{"compound": "a-Al2O3", "system": "reaction Al-O + NH3 → Al-NH2 + H-O of one molecule with one Al-O bond, reactant complex, one representative bond of original length 1.82 Å between the attacked Al (bound to 5 O) and the leaving O (bound to 3 Al, at 118° and 132° to the bond)", "method": "r2SCAN+rVV10", "remark": "a learned potential made the glass; other bonds change too", "distance from the attacked Al to the leaving O [Å]": 1.73, "distance from the attacked Al to the molecule's N [Å]": 2.66, "distance from the molecule's N to the transferred H [Å]": 1.05, "distance from the leaving O to the transferred H [Å]": 2.27}